Task: estimate the r2SCAN result for IrTi4Zr (C2/m).
Answer: NN Ti–Ir separation 2.58 Å, shortest Ti–Ti distance 2.71 Å and NN Zr–Ir separation 2.78 Å